Within HSE06 (relaxed in HSE06), F_O in amorphous In-Ga-Zn-O (In:Ga:Zn = 4:1:1) (at an O site originally bonded to Ga at 1.85 Å, Ga at 1.87 Å, In at 2.13 Å) (remark: a learned potential made the glass; not checked against measurements; one site in one model) is found to have a Fermi level, counted upwards from the conduction band minimum, at which the ion takes two electrons and parts into a neutral O vacancy and a distant ion (charge +1) of 0.83 eV.

F_O in amorphous In-Ga-Zn-O (In:Ga:Zn = 3:1:1) (at an O site originally bonded to Ga at 1.85 Å, Ga at 1.95 Å, In at 2.16 Å) was studied in HISS (remark: a learned potential made the glass; not checked against measurements; one site in one model), where its Fermi level, counted upwards from the conduction band minimum, at which the ion takes two electrons and parts into a neutral O vacancy and a distant ion (charge +1) equals 1.04 eV.

Within HSE06 (relaxed in HSE06), one F atom replacing one O atom in amorphous In-Ga oxide (In:Ga atomic ratio 2:1) (at an O site originally bonded to Ga at 1.84 Å, In at 2.11 Å, In at 2.20 Å) (remark: a learned potential made the glass; not checked against measurements; one site in one model) is found to have a Fermi level, counted upwards from the conduction band minimum, at which the ion takes two electrons and parts into a neutral O vacancy and a distant ion (charge +1) of 0.98 eV.

Within HSE06 (relaxed in HSE06), the F_O defect in melt-quenched amorphous InGaZnO4 (quench rate: 270 K/ps) (at an O site originally bonded to Ga at 1.90 Å, Ga at 2.04 Å, In at 2.12 Å, In at 2.30 Å) (remark: a learned potential made the glass; not checked against measurements; one site in one model; includes a lasting rearrangement of the glass) is found to have a Fermi level, counted upwards from the conduction band minimum, at which the ion takes two electrons and parts into a neutral O vacancy and a distant ion (charge +1) of 0.69 eV.

F_O in amorphous In-Ga-Zn-O (In:Ga:Zn = 1:3:2) (at an O site originally bonded to Ga at 1.84 Å, Zn at 1.88 Å, In at 2.22 Å) was studied in DD-PBE0 (remark: a learned potential made the glass; not checked against measurements; one site in one model), where its Fermi level, counted upwards from the conduction band minimum, at which the ion takes two electrons and parts into a neutral O vacancy and a distant ion (charge +1) equals -0.19 eV.

Within r²SCAN, one F atom replacing one O atom in amorphous In-Ga oxide (In:Ga atomic ratio 1:1) (at an O site originally bonded to Ga at 1.98 Å, Ga at 2.04 Å, In at 2.16 Å, In at 2.54 Å) (remark: a learned potential made the glass; not checked against measurements; one site in one model) is found to have a Fermi level, counted upwards from the conduction band minimum, at which the ion takes two electrons and parts into a neutral O vacancy and a distant ion (charge +1) of 1.01 eV.

Within HSE06 (relaxed in HSE06), F_O in amorphous In-Ga-Zn-O (In:Ga:Zn = 1:4:1) (at an O site originally bonded to Ga at 1.85 Å, Ga at 1.90 Å, Ga at 2.13 Å, Zn at 2.20 Å) (remark: a learned potential made the glass; not checked against measurements; one site in one model) is found to have a Fermi level, counted upwards from the conduction band minimum, at which the ion takes two electrons and parts into a neutral O vacancy and a distant ion (charge +1) of 0.43 eV.

F_O in amorphous In-Ga-Zn-O (In:Ga:Zn = 3:1:2) (at an O site originally bonded to Ga at 1.90 Å, In at 2.04 Å, In at 2.20 Å) was studied in DD-PBE0 (remark: a learned potential made the glass; not checked against measurements; one site in one model), where its Fermi level, counted upwards from the conduction band minimum, at which the ion takes two electrons and parts into a neutral O vacancy and a distant ion (charge +1) equals 0.30 eV.